Computed values

With r2SCAN+rVV10, we obtain for TlScSeS [R3m] an electrons per atom (filled shells, S 3p) of 4.8 and a band centre from the valence band top (filled shells, S 3p) of -2.95 eV.

Calculations on CmZr2F12 [C2/m] with r²SCAN yield an electrons per atom (filled shells, F 2p) of 5.5 and a band centre from the Fermi level (filled shells, F 2p) of -1.94 eV.

Calculations on Ba2GaO3F [P4/nmm] with r²SCAN yield an electrons per atom (filled shells, O 2p) of 5.2, a band centre from the valence band top (filled shells, O 2p) of -1.77 eV, an electrons per atom (filled shells, F 2p) of 5.8 and a band centre from the valence band top (filled shells, F 2p) of -4.01 eV.

With r²SCAN, we obtain for Ni5Pt [P4/mmm] an electrons per atom (filled shells, Ni 3d) of 8.8, a band centre from the Fermi level (filled shells, Ni 3d) of -2.27 eV, an electrons per atom (filled shells, Pt 5d) of 9.0 and a band centre from the Fermi level (filled shells, Pt 5d) of -3.97 eV.